Calculated properties

At the DD-RSH-CAM level, O on the S site in rhombohedral molybdenum disulfide (on the 3a site with 3 Mo neighbours at a mean 2.40 Å) shows a nearest-neighbor O-Mo distance (charge state 0) of 2.05 angstrom and an O off-site displacement, q = 0 of 0.52 angstrom.